Computed values

With perturbation theory for the dielectric response (r2SCAN), we obtain for Na2InBr3 [P4/nmm] an electronic dielectric constant used for the polaron calculation of 3.96.

With perturbation theory for the dielectric response (r2SCAN), we obtain for Zn3PoBr4 [Cm] an electronic dielectric constant used for the polaron calculation of 4.51.